* InGaZnO4 in a low-density amorphous state at 5.53 g/cm³, Zn atom (bonded to 4 O; 3.61 Å from the defect) at an O vacancy (charge +2; the missing O was bonded to 2 In and 1 Ga; nearest metals In at 2.1 Å, In at 2.5 Å, Ga at 2.6 Å, Ga at 3.2 Å and Zn at 3.6 Å): HSE06 on r2SCAN geometries (remark: such values missed their lab check; a learned potential made the glass; includes a lasting rearrangement of the glass) ⁶⁷Zn quadrupolar coupling constant C_Q -13.5 MHz